## Sr₂LuFeO₆ in #225, +1% biaxial strain in the (001) plane
r²SCAN results
remark: not the ground state
average volume per atom: 12.9 A^3/atom

## Y₃Tl in #221
SevenNet-0 (machine-learned potential) results
average volume per atom: 29.2 A^3/atom

## ZrRuOsAl in #216
MACE-MPA-0 (machine-learned potential) results
average volume per atom: 15.8 A^3/atom

## CuCo5 in Cmmm, +0.75% biaxial strain in the (100) plane
MACE-MPA-0 (machine-learned potential) results
average volume per atom: 11.2 A^3/atom